DFT results

Q: What does DFT-PBEsol give for the (100) surface of ScIn4N5 (I4/m) (3.6 Å film)?
A: The E$_{surf}$ is 1.27 J m-2.

Task: estimate the MACE-MPA-0 (machine-learned potential) result for the (010) surface plane of Cs4 O4 Ru1 (C2/m) (t$_{film}$ = 6.6 Å).
Answer: E$_{surf}$ 0.22 J m-2

Task: estimate the DFT-PBEsol result for the (100) surface plane of S2 Sc2 Se1 (Immm) (t$_{film}$ = 3.7 Å).
Answer: E$_{surf}$ 0.80 J m-2

Task: estimate the DFT-PBEsol result for the (100) surface plane of stannite Ag$_{2}$CdGeSe$_{4}$ (I$\bar{4}$2m) (t$_{film}$ = 5.9 Å).
Answer: E$_{surf}$ 0.50 J m-2

Task: estimate the DFT-HSE06 result for the (110) surface plane of silver aluminate (I$\bar{4}$2d) (t$_{film}$ = 8.7 Å).
Answer: E$_{surf}$ 1.37 J m-2

Q: What does SG4 give for the (11$\bar{2}$0) surface plane of P1 Rb1 Zn1 (P$\bar{6}$m2) (t$_{film}$ = 8.1 Å) (remark: doubtful: it includes the strain energy of another functional's geometry)?
A: The E$_{surf}$ is 0.43 J m-2.

Task: estimate the MEAM (force field) result for the (100) surface of MnCo4 (I4/m) (8.2 Å film).
Answer: E$_{surf}$ 1.99 J m-2

Q: What does r2SCAN+SOC give for the (110) surface plane of CsCl-type uranium arsenide (t$_{film}$ = 14.6 Å) (remark: doubtful: it includes the strain energy of another functional's geometry)?
A: The E$_{surf}$ is 0.90 J m-2.

Task: estimate the DFT (LDA) result for the (100) surface plane of Cu1 Ga2 Sc2 (P4/mbm) (t$_{film}$ = 6.4 Å) (remark: doubtful: it includes the strain energy of another functional's geometry).
Answer: E$_{surf}$ 1.91 J m-2

Q: What does DFT-r2SCAN give for the (001) surface plane of Al3 V2 (P4$_{1}$32) (t$_{film}$ = 11.6 Å)?
A: The E$_{surf}$ is 1.79 J m-2.

Q: What does DFT-HSE06 give for the (010) surface plane of Ga2 La1 Sr1 (P2$_{1}$/m) (t$_{film}$ = 6.5 Å) (remark: doubtful: it includes the strain energy of another functional's geometry)?
A: The E$_{surf}$ is 0.83 J m-2.

Q: What does PET-OMat-S (machine-learned potential) give for the (100) surface of Cd5Se3Te2 (I-4m2) (8.8 Å film)?
A: The E$_{surf}$ is 0.21 J m-2.

Task: estimate the DFT-HSE06 result for the (10-10) surface of CaAuAl (P-62m) (18.5 Å film) (remark: doubtful: it includes the strain energy of another functional's geometry).
Answer: E$_{surf}$ 0.85 J m-2

Q: What does DFT-HSE06 give for the (11$\bar{2}$0) surface plane of Al3 As5 B1 Ga1 (R3m) (t$_{film}$ = 5.8 Å)?
A: The E$_{surf}$ is 0.66 J m-2.

Q: What does DFT-r2SCAN give for the (110) surface of CaLaS2 (P4/mmm) (17.2 Å film)?
A: The E$_{surf}$ is 0.59 J m-2.

Task: estimate the DFT-PBEsol result for the (100) surface of MgCdSSe (Pmn21) (10.4 Å film).
Answer: E$_{surf}$ 0.43 J m-2

Q: What does DFT-r2SCAN give for the (001) surface plane of hafnium monoboride (Cmcm) (t$_{film}$ = 9.6 Å)?
A: The E$_{surf}$ is 2.86 J m-2.

Q: What does HSEsol give for the (010) surface plane of gallium(III) oxide (Pbcn) (t$_{film}$ = 7.5 Å) (remark: doubtful: it includes the strain energy of another functional's geometry)?
A: The E$_{surf}$ is 1.76 J m-2.

Task: estimate the PET-MAD-S 1.6 (machine-learned potential) result for the (100) surface plane of Ca1 Cu4 Zn4 (I4/m) (t$_{film}$ = 8.2 Å) (remark: doubtful: the cells may differ in a second way, such as a distortion that only some of them made, so their differences needn't come from the stated change).
Answer: E$_{surf}$ 0.85 J m-2

Q: What does DFT-HSE06 give for the (11$\bar{2}$0) surface plane of Ac1 Se2 Tl1 (R$\bar{3}$m) (t$_{film}$ = 9.0 Å)?
A: The E$_{surf}$ is 0.53 J m-2.

Task: estimate the DFT-PBEsol result for the (101) surface plane of lanthanum niobate (I4$_{1}$/a) (t$_{film}$ = 14.6 Å).
Answer: E$_{surf}$ 0.96 J m-2

Q: What does DFT-HSE06 give for the (110) surface plane of Mo1 O6 Ra2 Y1 (Fm$\bar{3}$m) (t$_{film}$ = 8.9 Å) (remark: doubtful: it includes the strain energy of another functional's geometry)?
A: The E$_{surf}$ is 1.07 J m-2.

Task: estimate the PBEsol+D3(BJ)+SOC result for the (100) surface of Ti2Ga5 (P4/mbm) (13.6 Å film) (remark: doubtful: it includes the strain energy of another functional's geometry).
Answer: E$_{surf}$ 2.33 J m-2

Q: What does DFT (LDA) give for the (101) surface plane of LLF (I4$_{1}$/a) (t$_{film}$ = 9.2 Å) (remark: doubtful: it includes the strain energy of another functional's geometry)?
A: The E$_{surf}$ is 1.23 J m-2.